PBEsol run on Heusler GaZrNi₂ (space group Fm3̄m) finished: density = 8.42 g/cm3, energy above the lowest-energy combination of other phases = 54 meV/atom, Fermi-level density of states = 0.83 per eV per atom
a hydrogen-like model (on r²SCAN+rVV10's band mass) run on Ag2PbO2 (space group C2/c), Ag vacancy (remark: a hydrogen-like estimate) finished: defect acceptor level above the valence band edge = 0.10 eV, energy separation between the deepest defect level and the nearest band edge = 0.10 eV
r²SCAN run on Sr₃Mg₈ScP₈O₃₂(022̄1) slab (space group P3) finished: surface energy per unit area = 0.6 J/m2
r²SCAN run on Sn₂CuSb₃(111̄) slab (space group Cc) (remark: on the Sb side of (11−1), O next to Sn, H to Sb) finished: dissociation barrier of adsorbed H₂O (r2SCAN) = 0.81 eV, H₂O dissociation barrier starting from the gas-phase molecule at the r2SCAN level = 0.22 eV, E_FS(H₂O dissociation, adjacent fragments, r²SCAN) = -0.25 eV, energy of the H₂O dissociation transition state with the r2SCAN functional = 0.222 eV
r²SCAN run on Mn3AlC (space group Pm-3m) finished: volume per atom = 12 Å^3/atom
r²SCAN run on Ta₄Ca₅O₁₅(101̄6) slab (space group P3̄c1) finished: surface energy per unit area = 1.1 J/m2
HSE06 run on Ag2TiTeO6 (space group R3) finished: enthalpy of formation = -1.4 eV atom⁻¹
r²SCAN+rVV10 run on Pb₃CuY₅(101̄2) slab (space group P6₃/mcm) finished: work function Φ = 3.5 eV